First-principles data

[HSE06 on r2SCAN geometries] amorphous In-Ga-Zn-O (In:Ga:Zn = 4:1:1), O atom (bonded to 4 In at 2.13 to 2.37 Å), quenched, defect-free, sample ID 2 (remark: such values missed their lab check; a learned potential made the glass): C_Q(¹⁷O) = -2.72 MHz
[r2SCAN] amorphous In-Ga-Zn oxide (In:Ga:Zn = 3:1:2), O atom (bonded to 1 Ga and 2 Zn; 2.62 Å from the defect) at interstitial H (charge -1; as H on metal; nearest metals Zn at 1.7 Å, In at 2.0 Å, Ga at 2.9 Å, Zn at 2.9 Å and Zn at 3.2 Å) (remark: such values missed their lab check; a learned potential made the glass; usually not the lowest form at this charge): C_Q(¹⁷O) = 5.08 MHz, quadrupolar asymmetry parameter ηQ = 0.47
[r2SCAN] amorphous In-Ga-Zn oxide (In:Ga:Zn = 2:1:2), O atom (bonded to 1 In and 2 Ga; 3.19 Å from the defect) at an O vacancy (charge +2; the missing O was bonded to 2 In and 2 Zn; nearest metals In at 2.4 Å, Zn at 2.7 Å, In at 2.8 Å, Zn at 3.2 Å and In at 3.6 Å) (remark: such values missed their lab check; a learned potential made the glass; includes a lasting rearrangement of the glass): C_Q(¹⁷O) = 4.21 MHz, quadrupolar asymmetry parameter ηQ = 0.62
[HSE06 on r2SCAN geometries] amorphous In-Ga-Zn-O (In:Ga:Zn = 2:2:1), O atom (bonded to 2 In and 1 Zn; 3.06 Å from the defect) at interstitial H (charge -1; as H on metal; nearest metals Zn at 1.6 Å, In at 2.3 Å, In at 2.6 Å, Ga at 3.4 Å and In at 3.6 Å) (remark: such values missed their lab check; a learned potential made the glass; usually not the lowest form at this charge): C_Q(¹⁷O) = 3.98 MHz
[LAK on r2SCAN geometries] amorphous phase of InGaZnO4 (3 K/ps quench), O atom (bonded to 2 In, 1 Ga and 1 Zn at 1.88 to 2.25 Å), quenched, defect-free, sample ID 4 (remark: such values missed their lab check; a learned potential made the glass): C_Q(¹⁷O) = 1.99 MHz
[r2SCAN] amorphous In-Ga-Zn-O (In:Ga:Zn = 1:4:1), O atom (neighbours Ga at 1.87 Å (which has 4 O), Ga at 1.95 Å (4 O), Ga at 2.14 Å (5 O), Ga at 2.30 Å (6 O); 3.93 Å from the defect) at an O vacancy holding one H (charge +1; as H on metal; the missing O was bonded to 1 In and 2 Ga; nearest metals Ga at 1.9 Å, In at 2.5 Å, Ga at 2.9 Å, Ga at 2.9 Å and Ga at 3.3 Å) (remark: such values missed their lab check; a learned potential made the glass): C_Q(¹⁷O) = 4.24 MHz, quadrupolar asymmetry parameter ηQ = 0.78
[HSE06 on r2SCAN geometries] amorphous In-Ga-Zn-O (In:Ga:Zn = 2:1:1), O atom (bonded to 1 In and 3 Zn; 3.19 Å from the defect) at an O vacancy (charge +2; the missing O was bonded to 1 In, 1 Ga and 2 Zn; nearest metals Zn at 1.9 Å, Ga at 2.0 Å, In at 2.0 Å, Zn at 2.7 Å and Zn at 3.7 Å) (remark: such values missed their lab check; a learned potential made the glass; includes a lasting rearrangement of the glass): C_Q(¹⁷O) = 1.48 MHz
[LAK on r2SCAN geometries] amorphous Ga-Zn mixed oxide with a molar Ga-to-Zn ratio of 1:5, O atom (bonded to 4 Zn; to 5 Zn without the defect; 3.94 Å from the defect) at an O vacancy holding one H (charge -1; as H on metal; the missing O was bonded to 4 Zn; nearest metals Zn at 1.8 Å, Zn at 1.8 Å, Zn at 2.2 Å, Zn at 2.7 Å and Zn at 3.3 Å) (remark: such values missed their lab check; a learned potential made the glass; metals trap two of the electrons, and in HSE06 such forms are almost never as stable as charge +1; the sign means little, as η is near 1): C_Q(¹⁷O) = -1.92 MHz
[r2SCAN] amorphous Ga-Zn oxide (Ga:Zn = 5:1), O atom (bonded to 3 Ga at 1.82 to 1.94 Å), defect-free, quenched sample 2 (remark: such values missed their lab check; a learned potential made the glass): C_Q(¹⁷O) = 4.68 MHz, quadrupolar asymmetry parameter ηQ = 0.78
[r2SCAN with semicore states] amorphous Ga-Zn oxide (Ga:Zn = 2:1), O atom (bonded to 2 Ga and 1 Zn at 1.80 to 1.98 Å), defect-free, quenched sample 1 (remark: such values missed their lab check; a learned potential made the glass; the sign means little, as η is near 1): C_Q(¹⁷O) = 4.83 MHz
[LAK on r2SCAN geometries] amorphous In-Ga-Zn-O (In:Ga:Zn = 4:2:3), O atom (bonded to 2 Ga and 1 Zn; 2.62 Å from the defect) at an O vacancy (charge 0; the missing O was bonded to 2 In and 1 Ga; nearest metals Ga at 1.4 Å, In at 1.8 Å, In at 2.3 Å, Zn at 2.7 Å and Zn at 3.4 Å) (remark: such values missed their lab check; a learned potential made the glass): C_Q(¹⁷O) = 2.85 MHz
[r2SCAN] amorphous In-Ga oxide (In:Ga = 3:1), O atom (neighbours Ga at 1.86 Å (which has 3 O), In at 2.09 Å (5 O), In at 2.43 Å (6 O); 2.89 Å from the defect) at interstitial H (charge -1; as H on metal; nearest metals Ga at 1.5 Å, Ga at 3.0 Å, In at 3.0 Å, Ga at 3.1 Å and Ga at 3.2 Å) (remark: such values missed their lab check; a learned potential made the glass; usually not the lowest form at this charge): C_Q(¹⁷O) = 5.77 MHz, quadrupolar asymmetry parameter ηQ = 0.72
[HSE06 on r2SCAN geometries] amorphous In-Ga-Zn oxide (In:Ga:Zn = 3:2:1), O atom (bonded to 2 Ga and 2 Zn; 3.97 Å from the defect) at an O vacancy (charge +2; the missing O was bonded to 4 In; nearest metals In at 2.4 Å, In at 2.6 Å, In at 2.6 Å, In at 2.7 Å and Ga at 3.8 Å) (remark: such values missed their lab check; a learned potential made the glass): C_Q(¹⁷O) = -2.78 MHz
[HSE06 on r2SCAN geometries] amorphous In-Ga-Zn oxide (In:Ga:Zn = 1:1:4), O atom (bonded to 3 In and 1 Zn; 3.26 Å from the defect) at interstitial H (charge -1; as a hydroxyl; nearest metals In at 2.5 Å, Zn at 2.7 Å, Zn at 2.7 Å, Zn at 2.7 Å and Zn at 2.7 Å) (remark: such values missed their lab check; a learned potential made the glass; metals trap two of the electrons, and in HSE06 such forms are almost never as stable as charge +1; includes a lasting rearrangement of the glass): C_Q(¹⁷O) = -1.75 MHz
[r2SCAN] amorphous In-Ga-Zn-O (In:Ga:Zn = 10:1:1), O atom (bonded to 3 In and 1 Ga; 2.96 Å from the defect) at interstitial H (charge -1; as a hydroxyl; nearest metals In at 2.6 Å, Ga at 2.6 Å, Ga at 2.8 Å, In at 2.8 Å and In at 3.1 Å) (remark: such values missed their lab check; a learned potential made the glass; it may ionize in a larger cell; metals trap two of the electrons, and in HSE06 such forms are almost never as stable as charge +1; includes a lasting rearrangement of the glass; the sign means little, as η is near 1): C_Q(¹⁷O) = -1.56 MHz, quadrupolar asymmetry parameter ηQ = 0.90
[HSE06 on r2SCAN geometries] amorphous In-Ga-Zn-O (In:Ga:Zn = 5:1:3), O atom (bonded to 1 In, 1 Ga and 2 Zn; 3.70 Å from the defect) at an O vacancy (charge 0; the missing O was bonded to 2 In and 2 Zn; nearest metals Zn at 1.7 Å, Zn at 1.8 Å, In at 2.4 Å, In at 2.7 Å and Zn at 2.7 Å) (remark: such values missed their lab check; a learned potential made the glass): C_Q(¹⁷O) = -1.59 MHz
[r2SCAN] amorphous In-Ga mixed oxide with a molar In-to-Ga ratio of 1:1, O atom (bonded to 1 In and 2 Ga; 3.42 Å from the defect) at an O vacancy (charge 0; the missing O was bonded to 4 In; nearest metals In at 1.7 Å, In at 2.1 Å, In at 2.5 Å, In at 2.6 Å and Ga at 3.8 Å) (remark: such values missed their lab check; a learned potential made the glass; includes a lasting rearrangement of the glass): C_Q(¹⁷O) = 4.88 MHz, quadrupolar asymmetry parameter ηQ = 0.47
[LAK on r2SCAN geometries] amorphous In-Ga-Zn-O (In:Ga:Zn = 1:3:2), O atom (bonded to 2 Ga and 1 Zn at 1.82 to 2.02 Å), quenched, defect-free, sample ID 2 (remark: such values missed their lab check; a learned potential made the glass): C_Q(¹⁷O) = 4.39 MHz
[LAK on r2SCAN geometries] amorphous In-Zn mixed oxide with a molar In-to-Zn ratio of 1:3, O atom (bonded to 4 Zn at 1.94 to 2.22 Å), quenched, defect-free, sample ID 4 (remark: such values missed their lab check; a learned potential made the glass): C_Q(¹⁷O) = 2.46 MHz
[HSE06 on r2SCAN geometries] amorphous In2O3, O atom (bonded to 3 In; to 4 In without the defect; 3.74 Å from the defect) at interstitial H (charge -1; as a hydroxyl; nearest metals In at 2.6 Å, In at 2.7 Å, In at 2.8 Å, In at 2.9 Å and In at 2.9 Å) (remark: such values missed their lab check; a learned potential made the glass; it may ionize in a larger cell; metals trap two of the electrons, and in HSE06 such forms are almost never as stable as charge +1; includes a lasting rearrangement of the glass): C_Q(¹⁷O) = 2.77 MHz
[r2SCAN] amorphous In-Ga-Zn-O (In:Ga:Zn = 3:1:1), O atom (bonded to 3 In; 2.06 Å from the defect) at an O vacancy holding two H (charge +2; as one H on metal and a hydroxyl; the missing O was bonded to 1 In and 3 Zn; nearest metals In at 2.0 Å, Zn at 2.1 Å, Zn at 2.3 Å, Zn at 2.8 Å and Zn at 3.1 Å) (remark: such values missed their lab check; a learned potential made the glass): C_Q(¹⁷O) = 4.12 MHz, quadrupolar asymmetry parameter ηQ = 0.72